crystal & space group & system & method & remark & A$_{iso}$(¹⁷⁷Hf) [MHz] & ¹⁷⁷Hf anisotropic hyperfine parameter b (A∥ = a + 2b) [MHz] \\
\hline
hafnia & Pca2$_{1}$, orthorhombic & Mg$_{Hf}$–Si$_{Hf}$ pair, charge -1, spin 1/2, about C1 symmetry, nucleus: Hf with 7 O at 2.09 to 2.22 Å, 3.58 Å from the atom with the most spin & r2SCAN on HSE06 geometries & this charge is never the stable one; the electron may be partly the host's own; the isotropic part lacks core polarization & -9.06 & 0.25 \\
HZO & Pc, monoclinic & N$_{O}$–N$_{O}$ pair, polar orthorhombic phase, Hf and Zr in alternate (001) planes, charge +1, spin 1/2, on the O site with 1 Hf and 2 Zr at a mean 2.11 Å and the O site with 1 Hf and 2 Zr at a mean 2.11 Å, about C1 symmetry, nucleus: Hf with 6 O at 2.04 to 2.25 Å and 1 N at 2.34 Å, 3.18 Å from the atom with the most spin & PBEsol on HSE06 geometries & the isotropic part lacks core polarization & 81.8 & 5.88 \\